{"formula": "intermetallic W2MnRu", "sg": "Fm-3m", "xc": "DFT (LDA)", "calculated bandgap energy [eV]": 0.00}